Computed values

Within MACE-MPA-0 (machine-learned potential), Ir2InGa (space group P4/mmm) is found to have a formation energy per atom of -0.2 eV/atom.